Relaxed structures from a DFT study of these cases:
- bulk monoclinic (P21/c) Hf0.5Zr0.5O2; ordered alloy, clamped to the polar phase's lattice in its (001) plane, twofold axis a along the polar phase's long axis
- bulk rutile IrO2; stress-free
- a shorted capacitor of monoclinic (P21/c) Hf0.5Zr0.5O2 (001) between O-ended IrO2(100) electrodes; 8 cation planes thick, ordered alloy, clamped to the polar phase's lattice, twofold axis a along the polar phase's long axis, rutile IrO2 strained to fit the film, abrupt single-domain model

They can include metastable forms, forms that only their symmetry keeps from distorting, and reference structures, such as a clean host or a free molecule. Many lattices were held, and may come from another functional. Learned potentials proposed many of the starting structures, and made any amorphous part.

A periodic stack of film and electrode (24 Hf, 30 Ir, 156 O and 24 Zr atoms), relaxed in r2SCAN+rVV10 with its third lattice vector free:
234
Lattice="5.2453 0 0 0.0046 15.1053 0 -2.0291 3.6279 32.9395" pbc="T T T"
Hf 0.163 4.767 0.201
Zr 2.7 7.32 0.162
Zr 2.899 2.219 0.324
O 2.055 4.035 0.262
O 1.789 14.176 0.459
O 1.403 8.799 0.643
O 4.785 2.885 0.66
O 3.897 10.879 0.968
O 3.904 5.767 1.229
O 4.037 0.605 1.329
O 1.332 1.258 1.397
O 1.25 6.199 1.446
O 1.16 11.281 1.362
O 3.657 8.206 1.836
O 3.454 13.085 2.016
Zr 2.372 9.865 2.286
Zr 2.404 14.803 2.435
O 3.128 2.855 2.504
Zr 2.453 4.747 2.513
Hf 5.016 2.005 2.737
Hf 5.003 11.995 2.712
Hf 5.044 7.02 2.778
O 0.635 3.843 2.916
O 0.8 13.709 3.036
O 0.984 8.621 3.169
O 3.904 10.463 3.689
O 3.907 5.493 3.818
O 3.881 15.501 3.823
O 1.303 0.921 3.957
O 1.361 5.963 4.028
O 1.348 10.986 3.958
O 4.319 7.803 4.632
O 4.399 12.74 4.696
O 4.527 2.655 4.778
Hf 0.192 4.441 4.989
Hf 0.219 9.485 4.961
Hf 0.184 14.501 4.954
Zr 2.835 1.591 5.321
Zr 2.824 6.639 5.415
Zr 2.831 11.641 5.355
O 1.872 3.395 5.516
O 1.786 13.383 5.607
O 1.702 8.317 5.726
O 3.985 5.086 6.389
O 3.965 10.089 6.362
O 3.977 15.118 6.38
O 1.236 15.659 6.549
O 1.225 5.58 6.609
O 1.22 10.626 6.581
O 3.391 2.271 7.308
O 3.411 12.341 7.339
O 3.456 7.351 7.356
Zr 2.376 14.098 7.549
Zr 2.391 4.025 7.553
Zr 2.37 9.085 7.601
Hf -0.247 1.165 7.947
Hf -0.226 6.218 8.012
Hf -0.244 11.244 7.989
O 0.762 2.935 8.164
O 0.78 12.987 8.223
O 0.816 7.941 8.3
O 3.865 4.686 8.965
O 3.885 9.702 9.003
O 3.874 14.725 8.972
O 1.332 5.178 9.187
O 1.331 10.234 9.195
O 1.315 15.258 9.162
O 4.375 1.918 9.862
O 4.423 11.97 9.946
O 4.425 6.928 9.996
Hf 0.166 3.646 10.127
Hf 0.197 8.696 10.207
Hf 0.2 13.713 10.168
Zr 2.834 15.865 10.545
Zr 2.801 5.835 10.591
Zr 2.826 10.865 10.608
O 1.725 2.496 10.802
O 1.793 12.62 10.831
O 1.789 7.581 10.874
O 3.959 4.284 11.539
O 3.967 9.301 11.622
O 3.979 14.331 11.581
O 1.204 4.774 11.76
O 1.222 9.846 11.792
O 1.234 14.87 11.804
O 3.496 1.539 12.42
O 3.417 11.575 12.564
Zr 2.356 3.193 12.706
O 3.338 6.474 12.655
Zr 2.375 8.286 12.835
Zr 2.371 13.317 12.808
Hf -0.24 5.428 13.154
Hf -0.227 10.46 13.225
Hf -0.268 15.473 13.194
O 0.739 7.163 13.459
O 0.802 12.224 13.478
O 0.874 2.042 13.551
O 3.835 3.885 14.099
O 3.908 8.921 14.23
O 3.845 13.994 14.209
O 1.259 4.333 14.31
O 1.332 9.444 14.352
O 1.286 14.511 14.48
O 4.176 16.381 14.974
O -0.848 11.26 15.132
O -0.694 6.015 15.26
Hf 0.113 2.845 15.382
Zr 2.722 5.068 15.536
Hf 0.199 7.842 15.472
Hf 0.197 12.974 15.457
O 2.091 6.923 15.821
Zr 2.799 10.154 15.752
Zr 2.811 15.122 15.879
O 1.744 11.887 16.154
O 1.504 16.805 16.335
O 3.92 3.804 16.757
O 3.85 8.59 16.804
O 1.161 9.255 16.834
O 4.045 13.735 16.792
O 1.356 4.205 16.958
O 1.309 14.114 17.189
O 3.806 16.239 17.498
O 0.404 7 17.552
O 3.431 10.826 17.695
Zr 2.311 7.618 17.948
Zr 2.451 2.565 18.019
Hf -0.205 5.127 18.03
Zr 2.312 12.393 18.224
Hf -0.225 9.635 18.286
Hf -0.176 14.932 18.418
O 3.288 6.013 18.733
O 0.461 11.464 18.806
O 1.44 16.207 19.073
O -0.263 3.512 19.203
O 3.503 13.716 19.208
O 1.361 8.769 19.326
O 3.925 8.494 19.629
O 0.591 5.902 19.845
O 2.313 3.456 19.915
O 0.704 13.729 20.046
O 2.545 11.232 20.128
O -1.092 16.064 20.11
Ir -1.089 6.709 20.657
Ir 0.66 4.158 20.798
Ir 2.473 9.344 20.813
Ir 0.8 11.865 20.816
Ir 2.418 16.751 20.806
Ir -1.027 14.29 20.953
O 2.551 7.494 21.542
O -0.943 4.956 21.601
O 0.802 2.395 21.652
O 0.872 10.054 21.671
O -0.893 12.48 21.672
O 2.552 14.995 21.715
O -0.069 7.463 22.212
O 1.696 4.944 22.281
O 3.503 9.99 22.327
O 3.429 17.521 22.351
O 1.676 12.486 22.458
O -0.064 15.006 22.484
Ir 3.328 4.246 23.138
Ir 1.587 6.747 23.086
Ir -0.139 9.248 23.136
Ir 3.366 11.761 23.189
Ir 1.601 14.297 23.238
Ir -0.159 16.828 23.199
O -0.284 3.533 24.006
O 3.207 6.036 23.993
O 1.488 8.514 23.983
O -0.258 11.01 24.035
O 3.24 13.548 24.041
O 1.472 16.102 24.053
O 0.599 6.033 24.647
O 2.347 3.531 24.681
O -1.138 8.513 24.658
O 2.374 11.028 24.708
O 0.617 13.558 24.74
O -1.139 16.111 24.727
Ir 0.718 4.259 25.537
Ir -1.027 6.743 25.533
Ir 2.482 9.235 25.535
Ir 0.734 11.754 25.545
Ir -1.02 14.301 25.549
Ir 2.472 16.849 25.544
O -0.909 4.974 26.417
O 2.598 7.463 26.419
O 0.863 9.969 26.399
O -0.901 12.49 26.367
O 2.586 15.045 26.356
O 0.832 17.576 26.382
O 1.735 12.499 27.04
O 1.711 4.98 27.085
O -0.018 7.458 27.068
O 3.488 9.964 27.064
O -0.034 15.055 27.056
O 3.463 17.581 27.054
Ir 3.333 4.233 27.943
Ir -0.123 9.252 27.928
Ir 3.365 11.768 27.893
Ir 1.603 14.302 27.86
Ir -0.16 16.842 27.909
Ir 1.602 6.755 27.974
O 3.27 13.589 28.612
O 1.525 16.113 28.643
O -0.221 11.072 28.741
O -0.31 3.506 28.777
O 3.227 6.007 28.85
O 1.501 8.555 28.808
O 2.318 3.445 29.423
O -1.117 8.522 29.432
O 2.405 11.097 29.444
O 0.652 13.596 29.382
O -1.154 16.119 29.424
O 0.638 6 29.51
Ir -1.013 14.308 30.141
Ir 0.729 4.173 30.295
Ir -0.991 6.763 30.333
Ir 2.574 9.334 30.304
Ir 0.795 11.839 30.298
Ir 2.398 16.744 30.283
O -0.942 12.536 30.98
O 2.496 14.877 31.042
O 0.655 17.388 30.974
O 0.94 10.034 31.21
O 2.676 7.599 31.276
O -0.686 5.09 31.519
O 1.851 4.784 31.76
O -1.652 9.931 31.857
O -0.31 14.899 31.882
O 1.761 12.382 32.027
O 2.727 17.159 32.294
Hf -1.905 13.701 32.68
Hf -1.843 3.887 32.811
Zr 0.863 16.225 32.883
